## PtNiTe2 in R3m, (11-20) surface plane, 5.8 Å film
MACE-MPA-0 (machine-learned potential) results
surface energy: 0.45 J m⁻²

## LiZrNbCu in Pmm2
PBE results
cell volume per atom: 16.6 Å^3/atom